Computed values

Q: What does ωB97X-D3(BJ) give for gaseous SbClBr2⁺ (doublet, cation of: dibromochloroantimony)?
A: The charge on the Sb atom from Hirshfeld population analysis (HPA) is 0.67 e, the charge on the Cl atom from Hirshfeld population analysis (HPA) is -0.03 e, the Hirshfeld charge on each Br atom is 0.18 e, the Hirshfeld spin density on Sb is 0.00, the Hirshfeld spin density on Cl is -0.01 and the Hirshfeld spin population on each Br atom is 0.50.

Task: estimate the r²SCAN+rVV10 result for monoclinic (P21/c) HfO2 with Sn on 25% of the cation sites (stress-free, one quasi-random Hf24Sn8O64 cell).
Answer: mean static relative permittivity at constant strain 18.3, lowest principal static dielectric constant at constant strain 14.1, median principal value of the static relative permittivity tensor, constant strain 18.2 and largest principal static dielectric constant at fixed strain 22.7

Task: estimate the harmonic transition-state theory on optB88-vdW//rev-vdW-DF2 result for the reaction HCl* → Cl* + H* on Mo(110) precovered with 5.3 Cl per nm² (1.12 nm² cell) (remark: the same calculation in rev-vdW-DF2 missed its lab check on clean surfaces' barriers; an adsorbed state may be short-lived; the saddle is mainly another motion than the bond's breaking).
Answer: decadic logarithm of the forward rate coefficient in s⁻¹ at 200 °C 11.5, decadic logarithm of the forward rate coefficient in s⁻¹ at 300 °C 11.9 and decadic logarithm of the forward rate coefficient in s⁻¹ at 400 °C 12.2

Q: What does PBEsol on r²SCAN geometries give for N_As at the (110) APB in cubic aluminium arsenide (F-43m) (after sliding sideways from the ideal structure, charge 0) (remark: not checked against measurements; the reference site may not be converged)?
A: The segregation energy at the site closest to the fault plane (negative = bound) is 0.569 eV and the ΔE_seg (most favorable site near the fault, negative = segregation favored) is -0.319 eV.

Q: What does r²SCAN+rVV10 give for the etch step (*O)2Si(OH)2 + HCOOH(g) → (*O)Si(OCHO)(OH)2 + *OH (HCOOH breaking the Si-O back bond; once the site has reacted with 1 H2O) on a-SiO2 (4.1 OH/nm²) (at the Si that starts bonded to O at 1.61, O at 1.63, O at 1.63 and O at 1.63 Å, whose 1.63 Å bond breaks, 1.45 nm² cell) (remark: one patch of a glass that a learned potential made; one site of one small amorphous model; the surface is metastable, as it has a lower form)?
A: The HOMO level of the slab before the etch step (E_vac = 0) is -8.05 eV, the lowest unoccupied level of the slab relative to the vacuum level before reaction is -1.75 eV and the dipole change Δμ per cell along the outward surface normal (TS minus starting surface) is 0.16 e Å.

Q: What does rev-vdW-DF2 give for CH3NCCH2 adsorbate on Si-terminated RhSi(011) with the MnP structure (lattice axes b < a < c)?
A: The closest C(ads)–Si(surf) contact is 2.03 Å, the closest C(ads)–Rh(surf) contact is 2.06 Å, the closest N(ads)–Si(surf) contact is 1.82 Å, the C–H bond length in the adsorbate is 1.10 Å, the d(C–C) in the adsorbate is 1.46 Å and the r_max(C–N), adsorbate-internal bonds is 1.46 Å.

Q: What does DFT (r2SCAN) give for an interstitial O2 molecule in 5:1:6 amorphous In-Ga-Zn oxide (ratio In:Ga:Zn) (at a site beside a void where it rests at charge 0 as a triplet O2 molecule, with O bonded to Zn at 2.41 Å, and O bonded to Zn at 2.44 Å, Zn at 2.47 Å, Fermi level at the conduction band minimum, against O2 gas) (remark: a learned potential made the glass; not checked against measurements, and a related check on crystals missed; without dispersion; one site in one model)?
A: The E^f (q = 0) is 0.81 eV and the E^f (q = -1) is 0.48 eV.

Task: estimate the r²SCAN+rVV10 result for acetylacetone (enol) adsorbed on bare cubic TaN(100), distorted (coverage 0.65 per nm², intact) (remark: the thin slab distorts; the surface is metastable, as it has a lower form; at best metastable, as a reacted form is lower in r2SCAN+rVV10).
Answer: substrate deformation energy E_def,sub 0.84 eV, E_def(adsorbate) 3.03 eV, interaction energy of adsorbate and substrate frozen in their adsorbed geometries -7.28 eV and nonlocal vdW term of the adsorption energy -0.70 eV

Q: What does DFT (r2SCAN) give for the Lu vacancy on Al/Lu-terminated C15 Al2Lu(110) (ideal cut, lowest-energy termination) (remark: this method missed its lab check on pure metals' adatoms; a lower electronic state may exist; this ideal face wouldn't be stable in equilibrium)?
A: The energy barrier to migration parallel to [-110] is 0.98 eV and the Arrhenius activation energy for diffusion (formation + migration) in direction [-110], stoichiometric material at 300 °C is 1.39 eV.

Q: What does HSE06 on r²SCAN+rVV10 geometries give for a free-standing (001) film of 6 cation layers cut from polar orthorhombic (Pca21) ZrO2 (polar axis c, with 1 × (OH⁻ added on the positive face and H⁺ added on the negative face) per 27 Å² cell) (remark: not checked against measurements; sensitive to the arrangement of H; the k-mesh can miss a band edge)?
A: The Eea relative to the bulk conduction-band edge (positively polarised face) is 2.01 eV and the EA (bulk band edge, negative polar face) is 1.99 eV.

Q: What does rev-vdW-DF2 give for S-site As in free-standing 1T-ZrS2 single layer (remark: such values missed their lab check)?
A: The double donor level (+2/+1) above Ev is 0.13 eV, the double donor level (+2/+1) below Ec is 1.00 eV, the (+2/+1) transition level referenced to vacuum is -6.46 eV, the transition level (+1/-1) above Ev is 0.44 eV, the transition level (+1/-1) below Ec is 0.69 eV and the (+1/-1) transition level referenced to vacuum is -6.15 eV.

Task: estimate the DFT (r2SCAN) result for an O atom (bonded to 1 In, 1 Ga and 2 Zn; to 1 Ga and 2 Zn without the defect; 3.37 Å from the defect) at interstitial H (charge -1; as a hydroxyl; nearest metals Zn at 2.3 Å, Ga at 2.4 Å, Ga at 2.4 Å, In at 2.8 Å and In at 2.9 Å) in a-In–Ga–Zn–O with cation ratio In:Ga:Zn = 2:2:1 (remark: such values missed their lab check; a learned potential made the glass; it may ionize in a larger cell; metals trap two of the electrons, and in HSE06 such forms are almost never as stable as charge +1).
Answer: electric quadrupole coupling constant C_Q of the O-17 nucleus 2.72 MHz and EFG asymmetry parameter η 0.82

Task: estimate the scalar-relativistic Hartree-Fock result for an isolated pair of neutral Rb and Mo atoms (lowest electronic state found, relative to the separate atoms) (remark: not checked against measurements; the basis may hold a barely bound electron too tightly).
Answer: interaction potential at an internuclear distance of 0.35 Å 6447.5 eV

Q: What does DFT (r2SCAN) give for an O atom (neighbours Zn at 1.96 Å (which has 4 O), Zn at 1.98 Å (4 O), Zn at 1.99 Å (3 O), Zn at 2.09 Å (4 O); 3.19 Å from the defect) at an O vacancy holding one H (charge 0; as H on metal; the missing O was bonded to 5 Zn; nearest metals Zn at 2.0 Å, Zn at 2.2 Å, Zn at 2.2 Å, Zn at 2.4 Å and Zn at 2.4 Å) in amorphous Ga-Zn oxide (Ga:Zn = 1:5) (remark: a learned potential made the glass; it may ionize in a larger cell; this form is never the stable one in HSE06)?
A: The spin-up minus spin-down s-electron count in the atomic PAW sphere is 0.005 electrons and the p component of the local spin magnetization in the PAW sphere is 0.026 electrons.

Task: estimate the r²SCAN+rVV10 result for a top Zr atom (originally bonded to already come out onto the surface, 6.4 Å from its site, and has 6 F) carrying 2 C2H5 (the surface has 2 F fewer) on fluorinated m-ZrO2(-111) with 18.0 F/nm² (in a rebuilt form of the surface, 1.33 nm² cell) (remark: the surface has many rebuilt forms, and lower ones may exist; the surface is metastable, as it has a lower form).
Answer: QTAIM charge of the Zr atom 2.44 e, summed ligand Bader charge -0.82 e, outward displacement of the Zr atom -1.25 Å, shortest Zr–surface bond length 2.10 Å and CN of Zr to the surface (remaining bonds, excluding ligands) 5

Q: What does optB88-vdW//r²SCAN+rVV10 give for H2O adsorbed on a full inhibitor layer of butylphosphonic acid (bound by BuPO3H2 + OH* → PC4H10O3* + H2O; 4.7 per nm²) on a-Ta2O5 (4.7 OH/nm²) (1.27 nm² cell) (remark: r2SCAN+rVV10 missed its lab check on layers' densities and losses; one patch of a glass that a learned potential made; the reference surface relaxed to a lower form; the slab has a lower form)?
A: The adsorption energy of the intact molecule, negative when bound is -0.65 eV.

Q: What does CCSD(T)//ωB97X-D3(BJ) give for the reaction TaCl(NH2)(g) + e⁻ → TaCl(g) + NH2⁻(g) (remark: not checked against measurements; a ground state's spin is unsure)?
A: The thermochemical reaction threshold ΔE(0 K) is 3.84 eV.

Task: estimate the r²SCAN+rVV10 result for single-atom Ni on a free-standing graphene monolayer with a C divacancy (where it lands, in a periodic sheet of 70 atoms).
Answer: work function on the side with the atom 4.66 eV

Task: estimate the PBEsol + Boltzmann transport with a constant mean free path result for D022 titanium trialuminide (r2SCAN structure) (remark: the same calculation in r2SCAN missed its lab check).
Answer: Hall carrier concentration nH at 295 K (from the magnitude of the mean RH) 2.82 ×10²² cm⁻³ and Hall mobility μH at 295 K per nanometer of mean free path 1.54 cm2/V·s

Q: What does r²SCAN with a full core hole give for an O atom (of a hydroxyl; neighbours Zn at 2.12 Å (which has 4 O), In at 2.17 Å (5 O), In at 2.21 Å (6 O); H at 0.986 Å; 0.99 Å from the defect) at interstitial H (charge +1; as a hydroxyl; nearest metals In at 2.5 Å, Zn at 2.6 Å, In at 2.6 Å, Zn at 2.7 Å and Ga at 2.9 Å) in amorphous InGaZnO4 of low density (5.53 g/cm³) (1 eV broadening, energy scale calibrated to ZnO's measured peak) (remark: such values missed their lab check; a learned potential made the glass; includes a lasting rearrangement of the glass)?
A: The rising-edge energy at 0.25 Mb in the O K-edge absorption spectrum is 533.35 eV, the centroid energy of the O K-edge absorption spectrum between 528 and 548 eV is 539.33 eV and the O K-edge NEXAFS peak energy (sole peak) is 538.3 eV.

Task: estimate the HSE06 on r²SCAN+rVV10 geometries result for polar o-Hf0.5Zr0.5O2 with 6.25% of the cations replaced by Ce ((111) film at +2% biaxial strain, one quasi-random Hf15Zr15Ce2O64 cell) (remark: not checked against measurements).
Answer: calculated band gap Eg (counting any defect levels) 3.90 eV

Task: estimate the rev-vdW-DF2 result for layer of I adatoms on the (110) surface of IrAl with mixed Al-Ir termination (1.02 nm² cell).
Answer: WF at 1.0 per nm² 4.98 eV, mean Bader charge per adsorbate at 1.0 per nm² -0.21 e, WF at 2.0 per nm² 4.85 eV, mean Bader charge per adsorbate at 2.0 per nm² -0.24 e, WF at 2.9 per nm² 4.66 eV and mean Bader charge per adsorbate at 2.9 per nm² -0.24 e

Q: What does r²SCAN-D4//PBE0-D3(BJ) give for the gas-phase reaction As(OiPr)3 → As(OiPr)2 + OiPr (remark: not checked against measurements)?
A: The bond strength as the dissociation enthalpy at T = 298 K is 311.3 kJ/mol.

Q: What does r²SCAN+rVV10 give for monoclinic P21/c HfO2 with 6.25% La substitution on the cation sublattice and, on the O sublattice, 1.56% charge-compensating plus 3.12% uncompensated vacancies (stress-free, one quasi-random Hf30La2O61 cell) (remark: not checked against measurements)?
A: The mean static relative permittivity at constant strain is 18.6, the ε∞ (mean) is 5.13, the lowest principal static dielectric constant at constant strain is 15.3, the median principal value of the static relative permittivity tensor, constant strain is 19.2 and the largest principal static dielectric constant at fixed strain is 21.3.